Q: What does r2SCAN give for La2YSn2 in P4/mbm, no. 127?
A: The volume is 32.1 Å³ per atom.